First-principles data

amorphous form of Ga$_{2}$O$_{3}$, H atom (nearest O at 0.979 and 2.42 Å; its O has Ga at 2.11 Å (which has 5 O), Ga at 2.13 Å (5 O), Ga at 2.24 Å (6 O)) at interstitial H (charge 0; as a hydroxyl; nearest metals Ga at 2.2 Å, Ga at 2.6 Å, Ga at 2.7 Å, Ga at 2.7 Å and Ga at 2.7 Å) by HSE06 on r2SCAN geometries (remark: a learned potential made the glass; this form is never the stable one in HSE06) => s-orbital spin population in the atom's PAW sphere -0.004 electrons
an intermediate of the gas-phase ligand exchange Ni(CH2CHCH2)Cp + AlCl3 → NiCpCl + Al(CH2CHCH2)Cl2, singlet, with both the old and the new bonds by ωB97X-D3(BJ) (remark: spin-contaminated) => Al–C distance (bond formed in the reaction) 1.98 Å, aluminum-carbon bond order from Mayer analysis for the bond that the reaction forms 0.92
H on O's site in a stack of amorphous Al2O3 between Mo(110) electrodes, 8.8 Å from the electrode's outer plane at interface 1, in the amorphous Al2O3, at a site bonded to 3 Al, 8.9×10¹³ per cm² by HSE06 (remark: one site in one model; the defect moves or rebonds away from this site; includes a wider rearrangement of the stack; a lone defect's would differ; not checked against measurements) => formation energy at the metal gate Fermi level, chemical potentials from H$_{2}$ and O$_{2}$ molecules 4.08 eV
Al3Y (P63/mmc), jump of one host Al atom into a neighboring Al vacancy, 2.78 Å jump with fractional vector 0.14, -0.14, 0.5 by r2SCAN + a wind-force scattering model (remark: this method missed its lab check; its sign is often wrong in transition metals) => wind effective valence times resistivity, K, with the current parallel to the atomic jump (negative sign for a wind force along the electron flow) -198 uOhm cm, product of resistivity and wind effective charge number, K, current along the c axis (negative if the atom is pushed with the electrons) -141 uOhm cm, electron-wind coefficient K, wind effective charge times resistivity, for current perpendicular to c (negative for a force along the electron flow) -315 uOhm cm
reaction of TaCl$_{5}$ with HCOOH to form Ta(HCOO)Cl$_{4}$ and HCl in the gas phase by ωB97M-V//ωB97X-D3(BJ) (remark: this method missed its lab check on activation energies) => 298 K activation enthalpy for the singlet channel measured from the separated-reactant asymptote -6.7 kJ mol⁻¹
MoF$_{4}$ on the Si-terminated (110) surface of Mo$_{5}$Si$_{3}$ by rev-vdW-DF2 (remark: this method missed its lab check) => adsorption energy, with more negative values meaning stronger binding -2.60 eV, formation energy relative to Mo(s), HF(g) and H$_{2}$(g) -2.23 eV
dissociative electron ionisation of an isolated CoS$_{2}$ molecule giving neutral CoS, S⁺ and 2 outgoing electrons by r2SCAN-D4//ωB97X-D3(BJ) (remark: not checked against measurements; a ground state's spin is unsure) => E$_{th}$ (thermochemical, 0 K) 13.23 eV
the aqueous equilibrium [ReO2(O2)(OH)(H2O)] + H2O2 ⇌ [ReO3(HO2)(H2O2)(H2O)], ligand, in any protonation state: peroxide by LC-ωPBE-D3(BJ)/SMD//B3LYP-D4 with no outer waters (remark: not checked against measurements, and ωB97M-V/SMD's mean absolute error on binding constants is 8.1 log units) => log K value for the reaction at 25 °C -4.3